Simulation summary

At the r2SCAN level, F at a vacancy trap on the Ti sublattice of orthorhombic titanium disilicide (Fddd, No. 70) (1 Si and 1 Ti around the fluorine atom) shows a shortest F-Si interatomic distance of 1.76 Å, a shortest F-Ti interatomic distance of 2.27 Å and a F–vacancy distance (vacancy on the nearest ideal Ti site) of 1.38 Å.
According to ωB97M-V//ωB97X-D3(BJ), the gas-phase dissociative ionization e⁻ + SnMe3(dmp) → SnMe2(dmp) + CH3⁺ + 2 e⁻ (dmp: 3-dimethylaminopropyl) (remark: not checked against measurements) has a thermochemical threshold at 0 K of 12.68 eV.
At the r2SCAN level, the Se_O defect in B-tantala (site 8f (2 × Ta, mean bond length 1.92 Å)) shows a shortest Se–Ta bond length, q = 0 of 2.33 Å and a Δr(Se) from the lattice site, q = 0 of 0.73 Å.
At the LAK level, orthorhombic SrNi2P4 (Fddd, No. 70) (r²SCAN geometry, a < b < c setting) shows an areal ballistic conductance for transport normal to the (111) plane of 0.295 ×10¹⁵ S/m².